First-principles data

| crystal | symmetry | case | theory | remark | result |
|---|---|---|---|---|---|
| CsMnGaF7 | C2 | - | r2SCANh | - | calculated least direct gap 2.85 eV; density 4.38 g/cm³; energy above competing phases 20 meV/atom |
| Pd4Lu5La2 | I4/mmm | - | DFT-r2SCAN | - | energy of formation -0.66 eV/atom |
| Li6RhH8 | Fm-3m | - | DFT-PBEsol | - | volume 8.4 Å³/atom |
| TiPt2O4 | I4_1/amd | - | r2SCAN+U | - | shear modulus 29 GPa; Young's modulus 80 GPa |
| MgP2N4 | R-3 | - | DFT-r2SCAN | - | mean linear thermal expansion at 300 K in the full quasi-harmonic approximation by r2SCAN 1.9 10⁻⁶/K; share of the positive part of the expansion at 300 K that modes with a negative Grüneisen parameter cancel, by r2SCAN 21 %; thermoelastic relaxation strength at 300 K by r2SCAN 0.86 parts per thousand |
| MgBiSbTeO8 | C2 | temperature: 300 | DFT-HSE06 | - | lattice thermal conductivity along c at 300 K by the Boltzmann equation in HSE06 7.66 W/(m K) |
| TiCuAl2 | P4/mmm | - | r2SCAN, with independent particles | - | film's extinction coefficient k at 365 nm 2.01; film's refractive index n at 365 nm 2.78 |
| NiMn3ThP12 | R-3 | - | DFT-r2SCAN | - | density 5.63 g/cm³; energy above competing phases 38 meV/atom; cohesive energy 4.11 eV/atom; states at Fermi level 0.03 per eV per atom |
| 12H AlON polytypoid (Al6O3N4) | P6_3/mmc | - | DFT-r2SCAN | without LO-TO splitting | top optical phonon 823 cm-1 |
| Ga3S4 | P-3m1 | - | DFT-r2SCAN | - | volume 21.3 Å³/atom |
| RuWP (100) | Pnma | - | DFT-r2SCAN | - | work function 4.83 eV |
| GaHg2Mg5 | I4/mcm | - | DFT-r2SCAN | - | ratio of the second-greatest to the greatest of the three principal plasma energies 0.81; share of sunlight that a flat surface absorbs 17 %; transmittance of daylight through a film 10 nm thick 18 %; plasmonic quality −ε1/ε2 at 532 nm 1.80; reflectance at 532 nm 82 %; contrast of the reflectance between polarisations at 532 nm 5 points |
| Ga3Li | P4_2/mnm | - | DFT-PBEsol | - | volume 17.1 Å³/atom |
| Ga4Ni8HfMg3 | Pm-3m | - | DFT-r2SCAN | - | calculated band gap 0.00 eV |
| Ba9Bi4C6H6Te4I5F17 | P3 | - | rev-vdW-DF2 | - | energy of formation -2.16 eV/atom |
| CuKO | Cmcm | - | r2SCAN+U | - | net moment 0.00 μB/atom |
| SnGa5RbP6 | P3m1 | - | DFT-HSE06 | - | energy of formation -0.46 eV/atom |
| PdSi12As6 | R-3 | temperature: 300 | Boltzmann equation in PET-MAD, on a structure that the potential relaxed and DFT didn't | - | mean width of the phonons, as a share of their frequency, at 300 K by the Boltzmann equation in a learned potential 8.81 % |
| Ir5Ag3S9 | R-3 | - | DFT-HSE06 | - | calculated band gap with spin-orbit coupling 1.82 eV; density 8.13 g/cm³; energy above competing phases 48 meV/atom |
| SiAs2S4 | C2 | - | r2SCAN+rVV10 | - | energy of formation -0.36 eV/atom |
| NbZr2Te7 | I4/mmm | carriers: electrons | HSE06 with spin-orbit coupling where it matters, over all directions | - | mean electron mass 0.44 m_e |
| double perovskite TiMnLa2O6 | - | - | r2SCAN+U | - | volume 12.8 Å³/atom |
| Zn3Ir3TiHf2 | Cmcm | - | DFT-r2SCAN | - | density 13.39 g/cm³; energy above competing phases 16 meV/atom; cohesive energy 5.57 eV/atom; states at Fermi level 0.35 per eV per atom |
| TlInF6 | R-3 | - | DFT-r2SCAN | - | energy of formation -2.38 eV/atom |